DFT results

Al(111) on a K3AuO(110) substrate was studied in r2SCAN+rVV10 with HSE06 band edges (remark: this method failed a lab check: a barrier's change between two metals on one substrate), where its Schottky barrier height for electrons equals 0.850 eV and its Schottky barrier height for holes equals 0.558 eV.
Within r2SCAN+rVV10 with HSE06 band edges, a film of GaSb(100) on tetragonal BaTiO3(100) is found to have a valence band lineup (film measured from the substrate) of 3.47 eV and a conduction band lineup (film measured from the substrate) of 0.798 eV.
Ti2AlC(0001) on a ZnO(10-10) substrate was studied in r2SCAN+rVV10 with HSE06 band edges (remark: this method failed a lab check: a barrier's change between two metals on one substrate), where its Schottky barrier height for electrons equals 0.0208 eV and its Schottky barrier height for holes equals 2.50 eV.
Ru(0001) on a ZrO2(100) (polar orthorhombic hafnia structure) substrate was studied in r2SCAN+rVV10 (remark: this method failed a lab check: a work of adhesion's change between two substrates), where its W_sep equals 1.82 J/m², its effective work of adhesion min(W_sep, 2γ_metal) equals 1.82 J/m² and its angle of contact equals 116 degrees.
Within r2SCAN+rVV10, AuSn4(110)/KPrTe2(10-14) is found to have a shortest nearest-neighbour distance across the interface of 2.88 Å and an interface dipole potential step ΔV of 0.696 eV.
Within r2SCAN+rVV10, SrTiO3(100)/TiO2(112) (I41/amd) is found to have a W_sep of 0.934 J/m², a shortest nearest-neighbour distance across the interface of 2.12 Å and an interface dipole potential step ΔV of 0.446 eV.
BaZr(BO3)2 (R-3c) was studied in r2SCAN, where its lattice mismatch strain with Ge(001) at the best simple match equals 9.7 %.
Within r2SCAN+rVV10, CoGa(110)/cubic C(110) is found to have a shortest nearest-neighbour distance across the interface of 1.96 Å.